First-principles data

| Compound | Space group | System | Theory | Remark | Result |
|---|---|---|---|---|---|
| gaseous ZnCl(OtBu) | - | name: (tert-butoxo)chlorozinc | ωB97M-V without VV10//ωB97X-D3(BJ) | - | dipole moment 1.98 D |
| bare Mo(110) slab | - | surface Mo atom (bonded to H and 10 Mo, and to Si of the adsorbate; level with the adsorbate-free surface's top heavy atom; one of 2 alike) beside the adsorbed product of the step SiH2Cl2 → SiH2Cl* + Cl*, coverage 0.89 per nm² | PBEsol ΔSCF on r2SCAN+rVV10 geometries | its lab check passed, but had no case like this; the product may have lower forms | core-level Mo 3d5/2 binding energy (from the Fermi level, calibrated to one measured line) 227.67 eV; core-level Mo 3d5/2 binding-energy shift (relative to the substrate's own line) -0.23 eV |
| gaseous Y(EtCp) | - | name: (ethylcyclopentadienyl)yttrium | r2SCAN-D4//ωB97X-D3(BJ) | a ground state's spin is unsure | electronic energy of the triplet relative to the singlet -0.20 eV |
| B-Ta2O5 | - | Ge(Ta) defect | G0W0@r2SCAN + r2SCAN relaxation energies | a charge may not be stable; the host's gap is unsure; the carriers probably lie mostly on the host's atoms; not converged with the cell's size; not checked against measurements | transition level above valence band (0/-1) 0.60 eV |
| RhH(CO)4* + O* → RhH(CO)3* + CO2* on Rh(111) | - | - | harmonic transition-state theory on rev-vdW-DF2 | this method missed its lab check on barriers; the barrier may be far too high, as the path may not begin at the reactant's lowest pose; only an estimate, as no saddle converged | log10 of the backward rate constant in s⁻¹ (300 °C, per site at unit coverages) -1.6 |
| amorphous InGaZnO4 generated with a cooling rate of 3 K/ps | - | O atom (bonded to 1 In, 1 Ga and 2 Zn; 2.55 Å from the defect) at interstitial H (charge -1; as H on metal; nearest metals Zn at 1.8 Å, Zn at 2.0 Å, Ga at 2.0 Å, Ga at 2.8 Å and Zn at 3.1 Å) | r2SCAN | such values missed their lab check; a learned potential made the glass; usually not the lowest form at this charge | quadrupole coupling C_Q of ¹⁷O 1.97 MHz; field-gradient asymmetry η 0.06 |
| Br in place of one Si atom 3.2 Å below the Si-terminated Mo3Si(110) surface | - | - | rev-vdW-DF2 | - | height of Br above the clean surface's top atoms -3.24 Å; displacement of Br from the lattice site 0.02 Å; distance from Br to the nearest Mo 2.65 Å; Bader charge of Br -0.64 e; largest displacement of a host atom 0.22 Å |
| gas-phase EI fragmentation AlCl(NCO) + e⁻ → [Al(NCO)]⁺ + Cl + 2e⁻ | - | - | CCSD(T)//ωB97X-D3(BJ) | not checked against measurements | thermochemical threshold energy at 0 K 12.15 eV |
| diamond cubic Si | - | Al(Si)-Al(Si) pair, charge 0, atom: Si with 3 Si at 2.34 to 2.37 Å and 1 Al at 2.39 Å, 2.4 Å from the defect | r2SCAN ΔSCF | such values missed their lab check; one k-point can split like atoms by about 0.3 eV; the frozen core may make Si's shifts 10 to 20% too large | core-level Si 2p binding-energy shift (relative to the perfect crystal) -0.45 eV; initial-state part of the Si 2p shift (relative to the perfect crystal) -0.39 eV; final-state (screening) part of the Si 2p shift (relative to the perfect crystal) -0.06 eV |
| Zn–Hg pair (neutral atoms, isolated) | - | lowest electronic state found | scalar-relativistic r2SCAN | - | highest occupied orbital energy (2.4 Å apart) -5.17 eV; highest occupied orbital energy (2.6 Å apart) -5.35 eV; highest occupied orbital energy (2.8 Å apart) -5.53 eV |
| elementary step cyclo[CCCH2CH2CCCH2CH2]* → cyclo[CCCH2CH2CCCH2CH]* + H* on the Ir(211) surface | - | - | r2SCAN+rVV10//rev-vdW-DF2 | the same calculation in rev-vdW-DF2 missed its lab check | activation barrier from the adsorbed reactant 0.55 eV |
| cleavage of the Mo–O bond by HBr in water for the MoO2(OH)-OMoO2OH cluster model of MoO3 | - | 3 further explicit waters, etchant at 1 mol/L, its parts already together, a path on which the metal first binds the new group | ωB97M-V/C-PCM//B3LYP-D4 | this method missed its lab check; includes the metal's uptake of water; the metal may hold too few waters; forms with a further bridge, which can be much lower, were left out | Gibbs energy of the reactant complex relative to the separated reactants (25 °C) 11.9 kJ/mol; Gibbs energy of the first transition state relative to the separated reactants (Mo-Br forms, 25 °C) 23.4 kJ/mol; Gibbs energy of the intermediate relative to the separated reactants (with the bond whole and a new group other than water on the metal, 25 °C) 13.6 kJ/mol; Gibbs energy of the product complex relative to the separated reactants (25 °C) 26.3 kJ/mol |
| reaction Sc(N(CH3)2)* + H* → Sc* + HN(CH3)2* on Al/Sc-terminated Al3Sc(111) | - | - | optB88-vdW//rev-vdW-DF2 | the same calculation in rev-vdW-DF2 missed its lab check; the saddle is only one stage's, and another may be higher; DFT didn't follow the whole path | activation barrier from the separately adsorbed reactants 1.29 eV |
| bilayer of GaSe-type In2SSe (Se-In-In-S from the bottom) on InSe midway between AbbA BaaB and AbbA CbbC stacking | - | sites lettered from the bottom, anions in capitals, strained to a common lattice | optB86b-vdW | not checked against measurements; sensitive to the choice of valence shells | energy relative to AbbA BaaB stacking 15.75 meV per unit cell; interlayer spacing between the facing atomic planes 3.166 Å |
| amorphous multicomponent oxide with In, Ga and Zn cations in a mole ratio of 4:2:3 | - | O atom (bonded to 1 Ga and 2 Zn; to 1 In, 1 Ga and 2 Zn without the defect; 2.74 Å from the defect) at an O vacancy (charge +2; the missing O was bonded to 1 In, 1 Ga and 2 Zn; nearest metals Zn at 2.3 Å, Zn at 2.3 Å, Ga at 2.9 Å, Ga at 3.2 Å and In at 3.7 Å) | HSE06 on r2SCAN geometries | such values missed their lab check; a learned potential made the glass; includes a lasting rearrangement of the glass | quadrupole coupling C_Q of ¹⁷O 5.05 MHz |
| gaseous InH2(hmds) | - | hmds: bis(trimethylsilyl)amido | PBE0-D3(BJ) | - | In-H distance (centre to ligand) 1.717 Å; In-N distance (centre to ligand) 2.057 Å; intrinsic atomic orbital charge on the central In 0.73 e; Bader charge on the central In 1.27 e |
| monoclinic HfO2 | P21/c | W on Hf's site | r2SCAN | the spin is unsure | local moment on the W atom (charge -1, in its PAW sphere) 0.91 μB |
| hydroxylated α-Al2O3(0001) surface with 15.3 bridging OH groups per nm² | - | surface O atom (bonded to H and 2 Al, and to Al of the adsorbate; donating 2 H bonds to O; 0.2 Å above the adsorbate-free surface's top heavy atom) beside reacted AlMe (turned into CH4Al (with H from the slab, on O)), coverage 0.73 per nm² | HSE06 ΔSCF on r2SCAN+rVV10 geometries | its lab check passed, but had no case like this; other products may be lower | core-level O 1s binding energy (from the vacuum level of the adsorbate-free surface, calibrated to one measured line) 536.59 eV; core-level O 1s binding-energy shift (relative to the substrate's own line) 2.44 eV |
| I4/mmm Pt2Si(112) under a thin melt-quenched SiO2 layer | - | layer of 40 atoms per nm², mean of 2 samples, 137 Å² surface cell | r2SCAN | not checked against measurements; a learned potential made the layer | fraction of reflected electrons that keep their in-plane wavevector 0.43; fraction of electrons reflected into another band 0.37 |
| Re(0001) with a terrace Cl coverage of 1.0 nm⁻² | - | etch step *ReCl + *Cl → ReCl2(g) (the Re is an adatom, and takes Cl from the terrace), 1.05 nm² cell | r2SCAN+rVV10 | - | Bader charge of the reacting Cl atom at the transition state -0.54 e |
| the gas-phase ligand exchange GaF3 + SiH2Cl2 → GaHF2 + SiHCl2F | - | - | transition-state theory with Eckart tunneling on CCSD(T)//ωB97X-D3(BJ) | not checked against measurements; its basis overbinds saddles with such heavy atoms, so the barrier is probably too low | log10 of the rate constant in cm³ molecule⁻¹ s⁻¹ (100 °C, high-pressure limit) -16.1; log10 of the rate constant in cm³ molecule⁻¹ s⁻¹ (200 °C, high-pressure limit) -15.8; log10 of the rate constant in cm³ molecule⁻¹ s⁻¹ (300 °C, high-pressure limit) -15.5; log10 of the rate constant in cm³ molecule⁻¹ s⁻¹ (400 °C, high-pressure limit) -15.3 |
| SiO2(101) surface in the α-cristobalite phase with a silanol number of 4.9 OH/nm² (single silanols) | - | etch step (*O)3Si(CF3) + HF(g) + H2O(g) → (*O)2SiF(CF3) + *OH + H2O(g) (HF breaking the Si-O back bond, with H2O as the proton's relay), 1.63 nm² cell | rev-vdW-DF2//r2SCAN+rVV10 | r2SCAN+rVV10 missed its lab check on barriers; a lower path may exist; the saddle may be that of another motion | activation barrier (from the adsorbed state) 1.69 eV; transition-state energy (relative to the separated reactants) 0.37 eV |
| bare TiN(100) versus amorphous SiO2 with 4.1 OH per nm² | - | initial uptake of tricarbonyl(1,3-cyclohexadiene)ruthenium after the inhibitor acetylacetone (enol) (100 Pa; a layer with a one-molecule gap in each cell wherever it stays), precursor at 10 Pa | transition-state theory on r2SCAN+rVV10 (no better than guessing on published processes) | this method missed its lab check on sticking probabilities; first steps on ideal surfaces, not a film's selectivity; one patch of a glass that a learned potential made; the limits are for a further step that takes 1 s or no time; the slab has a lower form; this approach missed its lab check on selectivity; uptake on SiO2 may be too low; uptake on TiN(100) may be too low | lower limit of log10 of the uptake rate on TiN(100) over that on SiO2 (150 °C) -17.9; lower limit of log10 of the uptake rate on TiN(100) over that on SiO2 (250 °C) -14.5; lower limit of log10 of the uptake rate on TiN(100) over that on SiO2 (350 °C) -12.2; upper limit of log10 of the uptake rate on TiN(100) over that on SiO2 (150 °C) -10.1; upper limit of log10 of the uptake rate on TiN(100) over that on SiO2 (250 °C) -5.8; upper limit of log10 of the uptake rate on TiN(100) over that on SiO2 (350 °C) -5.1 |
| RuCl3···SiH3Cl product complex formed by gas-phase abstraction from RuCl4 by SiH3 | - | doublet | PBE0-D3(BJ)//ωB97X-D3(BJ) | not checked against measurements; a ground state's spin is unsure | enthalpy at 298 K relative to the separated reactants -282.0 kJ/mol |
| rock salt AlN with Li on 16.7% of the cation sites and V on 16.7% of the cation sites | - | stress-free, one quasi-random Al32Li8V8N48 cell | r2SCAN+rVV10 | not checked against measurements | lattice constant a 4.065 Å |
| Cl-passivated Si(001)-(2×1) | - | reaction Ge2H6(g) + Cl* → GeH3* + GeH3Cl(g) (exchange with a surface group; the two bonds swap partners) at a surface Ge atom next to Ge, 2.36 nm² cell | HSE06-D3(BJ)//r2SCAN+rVV10 | not checked against measurements; includes a rearrangement after desorption | desorption energy of the gaseous product -0.03 eV |
| amorphous SiN:H containing 20 at.% hydrogen (modeled as Si44N62H26) | - | reaction Si-N + HF → Si-F + H-N of one molecule with one Si-N bond, at one 1.76 Å bond picked as typical, with the attacked Si bonded to 4 N, and the leaving N to 3 Si at angles of 120° and 122° to the bond | r2SCAN+rVV10 | this method missed its lab check on reaction energies; the glass is a bond-switching model; other bonds change too; the attacked bond doesn't fully break | reaction energy (from the free gas and the empty glass, negative if favourable) 0.48 eV |
| aqueous cleavage of the Si-O bond of SiF-O at a corner of the cage Si4O6, whose other corners bear H (a cluster model of SiO2) by acid hydrolysis with H3O⁺ | - | 3 further explicit waters, etchant at 1 mol/L, associative path | ωB97M-V/SMD//B3LYP-D4 | this method missed its lab check; probably too high, as the hydronium must stay beside the bond | Gibbs energy of the third intermediate relative to the separated reactants (adduct, 25 °C) 50.7 kJ/mol; Gibbs energy of the fourth transition state relative to the separated reactants (Si-O breaks, 25 °C) 54.3 kJ/mol; Gibbs energy of the product complex relative to the separated reactants (25 °C) -29.1 kJ/mol |
| amorphous Al2O3 between Ru(0001) electrodes | - | O atom (bonded to 2 Al at 1.76 to 1.79 Å and 1 Ru at 2.12 Å; 2.2 Å into the amorphous Al2O3 from the electrode's outer plane) in a stack | PBEsol ΔSCF on r2SCAN geometries | atoms' shifts narrowly missed their lab check; one small model of the interface; the stack has a lower, rebuilt form; the oxide's binding energies are probably too high | core-level O 1s binding energy (from the Fermi level, calibrated to one measured line) 530.30 eV |
| gaseous GaF2I | - | name: difluoroiodogallium | ωB97X-D3(BJ) | - | Ga-F distance (center to ligand) 1.738 Å; Ga-I distance 2.412 Å; F-Ga-F angle 115 degrees; F-Ga-I angle 123 degrees |
| CHC* → CH* + C* on O/Ru(0001) (O precoverage = 3.9 nm⁻²) | - | 1.02 nm² cell | harmonic transition-state theory on optB88-vdW//rev-vdW-DF2 | the same calculation in rev-vdW-DF2 missed its lab check on clean surfaces' barriers | log10 of the forward rate constant in s⁻¹ (200 °C) 0.1; log10 of the forward rate constant in s⁻¹ (300 °C) 2.3; log10 of the forward rate constant in s⁻¹ (400 °C) 3.9; log10 of the backward rate constant in s⁻¹ (300 °C, per site at unit coverages) 4.8 |
| reaction Al(Me-amd)(CH3)* → Al(Me-amd)* + CH3* on Ni(111) | - | Me-amd: N,N'-dimethylacetamidinate | RPBE//rev-vdW-DF2 | the top lies below the separated reactants or products | activation barrier from the adsorbed reactant -0.31 eV |